Calculated properties

At the PBEsol ΔSCF on r2SCAN+rVV10 geometries level, a surface Zn atom (bonded to 3 O, and to O of the adsorbate; 1.3 Å below the adsorbate-free surface's top heavy atom) beside intact adsorbed hexafluoroacetylacetone (enol) on hydroxylated wz-ZnO(0001) (5.6 μ-OH nm⁻²) (adsorbate coverage of 0.92 per nm²) (remark: its lab check passed, but had no case like this; the slab has an unscreened polarization field; the slab's own field lowers the top's lines by roughly 0.2 eV against the substrate's; a bond of the surface opens) shows a Zn 2p3/2 chemical shift referenced to the substrate's own Zn 2p3/2 line of -0.05 eV.